DFT results

Sr2Ni2Zn [R-3m] by r2SCAN+rVV10 -> mean Bader basin volume (Sr) 36.8 Å³, mean Bader basin volume (Ni) 20.7 Å³, mean Bader basin volume (Zn) 18.6 Å³
Ta12MoO33 [C2] by DFT (r2SCAN) -> mean Bader basin volume (Ta) 9.4 Å³, mean Bader basin volume (Mo) 10.3 Å³, mean Bader basin volume (O) 15.1 Å³